In6Al2P7As (space group P3m1) (on the lattice of Ga6Al2P7As) was studied in GGA-PBEsol, where its conduction-band effective mass equals 0.35 mₑ.